Cu2O doped to 10^15.1 cm⁻³ with lithium and grown at 700 °C with the anion chemical potential a fraction 1 of the way from the anion-poor to the anion-rich limit by r2SCAN -> decimal logarithm of the compensation charge density in cm⁻³ 14.71